Computed values

Compound	Symmetry	System	Functional	PL FWHM (300 K, electron capture, initial charge +2) [eV]
tetragonal Sr₄SbAsO	I4mm, #107	As monovacancy	r2SCAN+rVV10 with HSE06 band edges	0.34